Ti<sub>2</sub>TaAl<sub>9</sub>(100) slab (space group C2/m), 13.7 Å film by PET-MAD-S 1.6 (machine-learned potential) -> surface energy γ 1.65 J/m²
Zr<sub>6</sub>Al<sub>2</sub>P(10-10) slab (space group P-62m), 19.5 Å film by HSE06 (remark: doubtful: it includes the strain energy of another functional's geometry) -> surface energy γ 2.08 J/m²
Lu<sub>2</sub>TlF<sub>7</sub>(100) slab (space group Cmmm), 13.7 Å film by r2SCAN+SOC (remark: doubtful: it includes the strain energy of another functional's geometry) -> surface energy γ 0.51 J/m²
ScPd4Au3 (space group I4/mmm), (100) surface, 6.1 Å film by SevenNet-0 (machine-learned potential) -> surface energy γ 1.29 J/m²
Nb4VC5 (space group C2/m), (110) surface, 8.8 Å film by r2SCAN+SOC (remark: doubtful: it includes the strain energy of another functional's geometry) -> surface energy γ 3.19 J/m²
MgSc<sub>3</sub>Fe<sub>2</sub>(110) slab (space group P4/mmm), 11.0 Å film by HSE12s (remark: doubtful: it includes the strain energy of another functional's geometry) -> surface energy γ -0.86 J/m²
Mg<sub>4</sub>SnSb(101) slab (space group P4/mmm), 7.8 Å film by PET-OMat-S (machine-learned potential) -> surface energy γ 0.38 J/m²
BaAu4As2 (space group C2/m), (100) surface, 4.0 Å film by HISS (remark: doubtful: it includes the strain energy of another functional's geometry) -> surface energy γ 0.61 J/m²
K3Na2I5 (space group Immm), (010) surface, 3.4 Å film by r2SCAN -> surface energy γ 0.12 J/m²
Y5PtZn4 (space group P4/mmm), (101) surface, 3.5 Å film by HSEsol (remark: doubtful: it includes the strain energy of another functional's geometry) -> surface energy γ 1.44 J/m²
SrLa<sub>4</sub>Te<sub>5</sub>(100) slab (space group I4/mmm), 6.8 Å film by HSEsol (remark: doubtful: it includes the strain energy of another functional's geometry) -> surface energy γ 0.76 J/m²
Pt<sub>2</sub>Si<sub>3</sub>(10-10) slab (space group P6<sub>3</sub>/mmc), 10.1 Å film by PBEsol -> surface energy γ 1.97 J/m²
Ga<sub>3</sub>Bi(0001) slab (space group P6<sub>3</sub>/mmc), 11.5 Å film by LDA (remark: doubtful: it includes the strain energy of another functional's geometry) -> surface energy γ 0.59 J/m²
La<sub>4</sub>ZnAl<sub>2</sub>(10-11) slab (space group R-3m), 13.4 Å film by r2SCAN -> surface energy γ 0.95 J/m²
η-TiNi<sub>3</sub>(0001) slab, 6.2 Å film by PBEsol -> surface energy γ 2.50 J/m²
(100)-oriented BaMnRhP₂ surface (space group I4̄m2), 3.9 Å thick film by MACE-MPA-0 (machine-learned potential) -> surface energy γ 1.02 J/m²
CaHfN<sub>2</sub>(10-10) slab (space group R-3m), 9.4 Å film by r2SCAN+D3(BJ) -> surface energy γ 3.62 J/m²
ZnTiO3 (space group P-1), (100) surface, 9.9 Å film by SevenNet-l3i5 (machine-learned potential) -> surface energy γ 0.41 J/m²
IrCo<sub>4</sub>Ni<sub>3</sub>(11-20) slab (space group P3m1), 3.8 Å film by HSE06 (remark: doubtful: it includes the strain energy of another functional's geometry) -> surface energy γ 2.06 J/m²
TiW(110) slab (space group Cmme), 3.9 Å film by PBEsol -> surface energy γ 2.92 J/m²
copper indium sulfide(010) slab (space group Pna2<sub>1</sub>), 11.6 Å film by r2SCAN+D3(BJ) -> surface energy γ 0.66 J/m²
Ti<sub>4</sub>VN<sub>4</sub>(001) slab (space group I4/m), 6.3 Å film by TM (remark: doubtful: it includes the strain energy of another functional's geometry) -> surface energy γ 1.86 J/m²
ScPdP(10-10) slab (space group P-62m), 17.0 Å film by PET-OMAD-S (machine-learned potential) -> surface energy γ 1.71 J/m²
CuAl<sub>5</sub>(110) slab (space group Pmmm), 4.5 Å film by r2SCAN -> surface energy γ 0.92 J/m²
Li<sub>2</sub>AuSn<sub>2</sub>(001) slab (space group I4<sub>1</sub>/amd), 4.9 Å film by PBEsol+D3 (remark: doubtful: it includes the strain energy of another functional's geometry) -> surface energy γ 1.18 J/m²
IrIn<sub>3</sub>(010) slab (space group Cmcm), 9.6 Å film by optB88-vdW (remark: doubtful: it includes the strain energy of another functional's geometry) -> surface energy γ 0.85 J/m²
U<sub>2</sub>O<sub>2</sub>Te(101) slab (space group I4/mmm), 3.7 Å film by r2SCAN (remark: doubtful: it includes the strain energy of another functional's geometry) -> surface energy γ 0.85 J/m²
V4MoMn5 (space group P4/mmm), (110) surface, 4.0 Å film by PBEsol -> surface energy γ 3.17 J/m²
ScGaN<sub>2</sub>(10-10) slab (space group R-3m), 5.4 Å film by LAK (remark: doubtful: it includes the strain energy of another functional's geometry) -> surface energy γ 1.49 J/m²
CdSnGe2O6 (space group C2/c), (001) surface, 7.9 Å film by PBEsol -> surface energy γ 0.83 J/m²
VP (space group I41md), (110) surface, 13.3 Å film by PBEsol -> surface energy γ 2.51 J/m²
Np<sub>2</sub>Pd<sub>2</sub>In(100) slab (space group P4/mbm), 3.8 Å film by r2SCAN (remark: not the ground state) -> surface energy γ 1.18 J/m²